{"compound": "β-platinic oxide", "space_group": "Pnnm, No. 58", "system": "electron carriers", "method": "r²SCAN with spin–orbit coupling", "remark": "The undoped crystal's own electrons and holes change the coefficient by 10 μV/K or more up to 10¹⁸ per cm³ at 600 K and up to 10²⁰ at 900 K, and the second set's often at heavier doping and lower temperature too. Those values hang on the gap, and on giving electrons and holes the same relaxation time. r2SCAN usually makes a gap too narrow. HSE06 gives these bands a gap of 2.04 eV", "thermoelectric power (TEP) at 600 K with doping of 1e+18 per cubic centimetre [uV/K]": -641, "thermoelectric power (TEP) at 600 K with doping of 1e+19 per cubic centimetre [uV/K]": -627, "thermoelectric power (TEP) at 600 K with doping of 1e+20 per cubic centimetre [uV/K]": -432, "thermoelectric power (TEP) at 600 K with doping of 1e+21 per cubic centimetre [uV/K]": -238}
{"compound": "GeAsSe", "space_group": "Pnna", "system": "holes", "method": "r²SCAN with spin–orbit coupling", "thermoelectric power (TEP) at 600 K with doping of 1e+18 per cubic centimetre [uV/K]": 747, "thermoelectric power (TEP) at 600 K with doping of 1e+19 per cubic centimetre [uV/K]": 548, "thermoelectric power (TEP) at 600 K with doping of 1e+20 per cubic centimetre [uV/K]": 350, "thermoelectric power (TEP) at 600 K with doping of 1e+21 per cubic centimetre [uV/K]": 153}
{"compound": "Sr3AlSb3", "space_group": "Cmce", "system": "electrons", "method": "r²SCAN with spin–orbit coupling", "remark": "The undoped crystal's own electrons and holes change the coefficient by 10 μV/K or more up to 10¹⁹ per cm³ at 900 K, and the second set's often at heavier doping and lower temperature too. Those values hang on the gap, and on giving electrons and holes the same relaxation time. r2SCAN usually makes a gap too narrow. HSE06 gives these bands a gap of 0.83 eV", "thermoelectric power (TEP) at 600 K with doping of 1e+18 per cubic centimetre [uV/K]": -503, "thermoelectric power (TEP) at 600 K with doping of 1e+19 per cubic centimetre [uV/K]": -315, "thermoelectric power (TEP) at 600 K with doping of 1e+20 per cubic centimetre [uV/K]": -156, "thermoelectric power (TEP) at 600 K with doping of 1e+21 per cubic centimetre [uV/K]": -59}
{"compound": "Ca₂GeMg₂Si", "space_group": "P4mm, No. 99", "system": "electron carriers", "method": "r²SCAN with spin–orbit coupling", "remark": "The undoped crystal's own electrons and holes change the coefficient by 10 μV/K or more up to 10¹⁸ per cm³ at 300 K, up to 10¹⁹ at 600 K and up to 10²⁰ at 900 K, and the second set's often at heavier doping and lower temperature too. Those values, of which some even have their sign reversed, hang on the gap, and on giving electrons and holes the same relaxation time. r2SCAN usually makes a gap too narrow. HSE06 gives these bands a gap of 0.45 eV", "thermoelectric power (TEP) at 600 K with doping of 1e+18 per cubic centimetre [uV/K]": 31, "thermoelectric power (TEP) at 600 K with doping of 1e+19 per cubic centimetre [uV/K]": -157, "thermoelectric power (TEP) at 600 K with doping of 1e+20 per cubic centimetre [uV/K]": -232, "thermoelectric power (TEP) at 600 K with doping of 1e+21 per cubic centimetre [uV/K]": -95}
{"compound": "Ge₆N₈Sr", "space_group": "Imm2, No. 44", "system": "valence-band holes", "method": "r²SCAN with spin–orbit coupling", "thermoelectric power (TEP) at 600 K with doping of 1e+18 per cubic centimetre [uV/K]": 750, "thermoelectric power (TEP) at 600 K with doping of 1e+19 per cubic centimetre [uV/K]": 552, "thermoelectric power (TEP) at 600 K with doping of 1e+20 per cubic centimetre [uV/K]": 354, "thermoelectric power (TEP) at 600 K with doping of 1e+21 per cubic centimetre [uV/K]": 160}
{"compound": "SSe₂Y₂", "space_group": "Cmcm, No. 63", "system": "valence-band holes", "method": "HSE06 with spin–orbit coupling", "thermoelectric power (TEP) at 600 K with doping of 1e+18 per cubic centimetre [uV/K]": 524, "thermoelectric power (TEP) at 600 K with doping of 1e+19 per cubic centimetre [uV/K]": 328, "thermoelectric power (TEP) at 600 K with doping of 1e+20 per cubic centimetre [uV/K]": 152, "thermoelectric power (TEP) at 600 K with doping of 1e+21 per cubic centimetre [uV/K]": 56}
{"compound": "2H-GeSi", "system": "electron carriers", "method": "r²SCAN with spin–orbit coupling", "remark": "The undoped crystal's own electrons and holes change the coefficient by 10 μV/K or more up to 10¹⁸ per cm³ at 600 K and up to 10¹⁹ at 900 K, and the second set's often at heavier doping and lower temperature too. Those values hang on the gap, and on giving electrons and holes the same relaxation time. r2SCAN usually makes a gap too narrow. HSE06 gives these bands a gap of 0.91 eV", "thermoelectric power (TEP) at 600 K with doping of 1e+18 per cubic centimetre [uV/K]": -660, "thermoelectric power (TEP) at 600 K with doping of 1e+19 per cubic centimetre [uV/K]": -494, "thermoelectric power (TEP) at 600 K with doping of 1e+20 per cubic centimetre [uV/K]": -298, "thermoelectric power (TEP) at 600 K with doping of 1e+21 per cubic centimetre [uV/K]": -117}
{"compound": "Au₂CaGeSe₄", "space_group": "I222, No. 23", "system": "valence-band holes", "method": "HSE06 with spin–orbit coupling", "thermoelectric power (TEP) at 600 K with doping of 1e+18 per cubic centimetre [uV/K]": 523, "thermoelectric power (TEP) at 600 K with doping of 1e+19 per cubic centimetre [uV/K]": 326, "thermoelectric power (TEP) at 600 K with doping of 1e+20 per cubic centimetre [uV/K]": 143, "thermoelectric power (TEP) at 600 K with doping of 1e+21 per cubic centimetre [uV/K]": 35}
{"compound": "CaRh2B2", "space_group": "Fddd", "system": "electrons", "method": "r²SCAN with spin–orbit coupling", "remark": "The undoped crystal's own electrons and holes change the coefficient by 10 μV/K or more up to 10²¹ per cm³ at 300 K, up to 10²¹ at 600 K and up to 10²¹ at 900 K, and the second set's often at heavier doping and lower temperature too. Those values, of which some even have their sign reversed, hang on the overlap, and on giving electrons and holes the same relaxation time. r2SCAN can close a real gap. HSE06 gives these bands no gap", "thermoelectric power (TEP) at 600 K with doping of 1e+18 per cubic centimetre [uV/K]": 13, "thermoelectric power (TEP) at 600 K with doping of 1e+19 per cubic centimetre [uV/K]": 13, "thermoelectric power (TEP) at 600 K with doping of 1e+20 per cubic centimetre [uV/K]": 12, "thermoelectric power (TEP) at 600 K with doping of 1e+21 per cubic centimetre [uV/K]": -1}
{"compound": "Sr2Zn3O5", "space_group": "Immm", "system": "electrons", "method": "r²SCAN with spin–orbit coupling", "remark": "The undoped crystal's own electrons and holes change the coefficient by 10 μV/K or more up to 10¹⁸ per cm³ at 900 K, and the second set's often at heavier doping and lower temperature too. Those values hang on the gap, and on giving electrons and holes the same relaxation time. r2SCAN usually makes a gap too narrow. HSE06 gives these bands a gap of 2.01 eV", "thermoelectric power (TEP) at 600 K with doping of 1e+18 per cubic centimetre [uV/K]": -443, "thermoelectric power (TEP) at 600 K with doping of 1e+19 per cubic centimetre [uV/K]": -250, "thermoelectric power (TEP) at 600 K with doping of 1e+20 per cubic centimetre [uV/K]": -93}
{"compound": "zirconium disulphide", "space_group": "P6₃mc, No. 186", "system": "valence-band holes", "method": "r²SCAN with spin–orbit coupling", "remark": "The undoped crystal's own electrons and holes change the coefficient by 10 μV/K or more up to 10¹⁸ per cm³ at 900 K, and the second set's often at heavier doping and lower temperature too. Those values hang on the gap, and on giving electrons and holes the same relaxation time. r2SCAN usually makes a gap too narrow. HSE06 gives these bands a gap of 1.77 eV", "thermoelectric power (TEP) at 600 K with doping of 1e+18 per cubic centimetre [uV/K]": 662, "thermoelectric power (TEP) at 600 K with doping of 1e+19 per cubic centimetre [uV/K]": 464, "thermoelectric power (TEP) at 600 K with doping of 1e+20 per cubic centimetre [uV/K]": 268, "thermoelectric power (TEP) at 600 K with doping of 1e+21 per cubic centimetre [uV/K]": 102}
{"compound": "As₄Ba₃Si₂", "space_group": "C2/c, No. 15", "system": "valence-band holes", "method": "HSE06 with spin–orbit coupling", "thermoelectric power (TEP) at 600 K with doping of 1e+18 per cubic centimetre [uV/K]": 706, "thermoelectric power (TEP) at 600 K with doping of 1e+19 per cubic centimetre [uV/K]": 507, "thermoelectric power (TEP) at 600 K with doping of 1e+20 per cubic centimetre [uV/K]": 310, "thermoelectric power (TEP) at 600 K with doping of 1e+21 per cubic centimetre [uV/K]": 121}
{"compound": "F₈GeSn₂", "space_group": "C2/m, No. 12", "system": "electron carriers", "method": "HSE06 with spin–orbit coupling", "thermoelectric power (TEP) at 600 K with doping of 1e+18 per cubic centimetre [uV/K]": -720, "thermoelectric power (TEP) at 600 K with doping of 1e+19 per cubic centimetre [uV/K]": -522, "thermoelectric power (TEP) at 600 K with doping of 1e+20 per cubic centimetre [uV/K]": -326, "thermoelectric power (TEP) at 600 K with doping of 1e+21 per cubic centimetre [uV/K]": -141}
{"compound": "lithium calcium orthosilicate", "space_group": "I-42m, No. 121", "system": "electron carriers", "method": "HSE06 with spin–orbit coupling", "thermoelectric power (TEP) at 600 K with doping of 1e+18 per cubic centimetre [uV/K]": -494, "thermoelectric power (TEP) at 600 K with doping of 1e+19 per cubic centimetre [uV/K]": -298, "thermoelectric power (TEP) at 600 K with doping of 1e+20 per cubic centimetre [uV/K]": -124}
{"compound": "Mg3ZnSe4", "space_group": "P-43m", "system": "holes", "method": "HSE06 with spin–orbit coupling", "thermoelectric power (TEP) at 600 K with doping of 1e+18 per cubic centimetre [uV/K]": 673, "thermoelectric power (TEP) at 600 K with doping of 1e+19 per cubic centimetre [uV/K]": 475, "thermoelectric power (TEP) at 600 K with doping of 1e+20 per cubic centimetre [uV/K]": 282, "thermoelectric power (TEP) at 600 K with doping of 1e+21 per cubic centimetre [uV/K]": 123}
{"compound": "Ga₂S₄Te", "space_group": "I4/m, No. 87", "system": "electron carriers", "method": "HSE06 with spin–orbit coupling", "thermoelectric power (TEP) at 600 K with doping of 1e+18 per cubic centimetre [uV/K]": -667, "thermoelectric power (TEP) at 600 K with doping of 1e+19 per cubic centimetre [uV/K]": -469, "thermoelectric power (TEP) at 600 K with doping of 1e+20 per cubic centimetre [uV/K]": -277, "thermoelectric power (TEP) at 600 K with doping of 1e+21 per cubic centimetre [uV/K]": -111}
{"compound": "kieserite (MgSO₄·H₂O)", "system": "electron carriers", "method": "r²SCAN with spin–orbit coupling", "thermoelectric power (TEP) at 600 K with doping of 1e+18 per cubic centimetre [uV/K]": -497, "thermoelectric power (TEP) at 600 K with doping of 1e+19 per cubic centimetre [uV/K]": -301, "thermoelectric power (TEP) at 600 K with doping of 1e+20 per cubic centimetre [uV/K]": -126}
{"compound": "SSc₂Se₂", "space_group": "C2/m, No. 12", "system": "valence-band holes", "method": "HSE06 with spin–orbit coupling", "thermoelectric power (TEP) at 600 K with doping of 1e+18 per cubic centimetre [uV/K]": 542, "thermoelectric power (TEP) at 600 K with doping of 1e+19 per cubic centimetre [uV/K]": 346, "thermoelectric power (TEP) at 600 K with doping of 1e+20 per cubic centimetre [uV/K]": 166, "thermoelectric power (TEP) at 600 K with doping of 1e+21 per cubic centimetre [uV/K]": 61}
{"compound": "Al₃O₆Y", "space_group": "C2/c, No. 15", "system": "valence-band holes", "method": "r²SCAN with spin–orbit coupling", "thermoelectric power (TEP) at 600 K with doping of 1e+18 per cubic centimetre [uV/K]": 741, "thermoelectric power (TEP) at 600 K with doping of 1e+19 per cubic centimetre [uV/K]": 543, "thermoelectric power (TEP) at 600 K with doping of 1e+20 per cubic centimetre [uV/K]": 345, "thermoelectric power (TEP) at 600 K with doping of 1e+21 per cubic centimetre [uV/K]": 152}
{"compound": "CdS₄Sc₂", "space_group": "Fd-3m, No. 227", "system": "valence-band holes", "method": "HSE06 with spin–orbit coupling", "thermoelectric power (TEP) at 600 K with doping of 1e+18 per cubic centimetre [uV/K]": 664, "thermoelectric power (TEP) at 600 K with doping of 1e+19 per cubic centimetre [uV/K]": 467, "thermoelectric power (TEP) at 600 K with doping of 1e+20 per cubic centimetre [uV/K]": 275, "thermoelectric power (TEP) at 600 K with doping of 1e+21 per cubic centimetre [uV/K]": 113}
{"compound": "B₄H₂₀K₂MgN₄", "space_group": "I4₁/a, No. 88", "system": "electron carriers", "method": "r²SCAN with spin–orbit coupling", "thermoelectric power (TEP) at 600 K with doping of 1e+18 per cubic centimetre [uV/K]": -591, "thermoelectric power (TEP) at 600 K with doping of 1e+19 per cubic centimetre [uV/K]": -393, "thermoelectric power (TEP) at 600 K with doping of 1e+20 per cubic centimetre [uV/K]": -203, "thermoelectric power (TEP) at 600 K with doping of 1e+21 per cubic centimetre [uV/K]": -44}
{"compound": "Mg₂SSe", "space_group": "R-3m, No. 166", "system": "valence-band holes", "method": "r²SCAN with spin–orbit coupling", "thermoelectric power (TEP) at 600 K with doping of 1e+18 per cubic centimetre [uV/K]": 604, "thermoelectric power (TEP) at 600 K with doping of 1e+19 per cubic centimetre [uV/K]": 407, "thermoelectric power (TEP) at 600 K with doping of 1e+20 per cubic centimetre [uV/K]": 224, "thermoelectric power (TEP) at 600 K with doping of 1e+21 per cubic centimetre [uV/K]": 97}
{"compound": "AgCd2GaSe4", "space_group": "Pm", "system": "holes", "method": "r²SCAN with spin–orbit coupling", "remark": "The undoped crystal's own electrons and holes change the coefficient by 10 μV/K or more up to 10²⁰ per cm³ at 300 K, up to 10²⁰ at 600 K and up to 10²⁰ at 900 K, and the second set's often at heavier doping and lower temperature too. Those values, of which some even have their sign reversed, hang on the gap, and on giving electrons and holes the same relaxation time. r2SCAN usually makes a gap too narrow. HSE06 gives these bands a gap of 0.02 eV", "thermoelectric power (TEP) at 600 K with doping of 1e+18 per cubic centimetre [uV/K]": -2, "thermoelectric power (TEP) at 600 K with doping of 1e+19 per cubic centimetre [uV/K]": 6, "thermoelectric power (TEP) at 600 K with doping of 1e+20 per cubic centimetre [uV/K]": 69, "thermoelectric power (TEP) at 600 K with doping of 1e+21 per cubic centimetre [uV/K]": 52}
{"compound": "BGa₃N₄", "space_group": "Cm, No. 8", "system": "electron carriers", "method": "HSE06 with spin–orbit coupling", "thermoelectric power (TEP) at 600 K with doping of 1e+18 per cubic centimetre [uV/K]": -428, "thermoelectric power (TEP) at 600 K with doping of 1e+19 per cubic centimetre [uV/K]": -236, "thermoelectric power (TEP) at 600 K with doping of 1e+20 per cubic centimetre [uV/K]": -84}